DFT results

| Crystal | System | Theory | Remark | Transition level above valence band of bixbyite In2O3 (+2/0) [eV] |
|---|---|---|---|---|
| O vacancy near the interface between amorphous Al2O3 and bixbyite In2O3(001), Al2O3 on top | in the amorphous Al2O3, 1.9 Å away from interface 1 | HISS | one site in one model; one charge is only metastable; includes a wider rearrangement of the stack; a lower structure may be missing; the same calculation in HSE06 missed its lab check | 5.11 |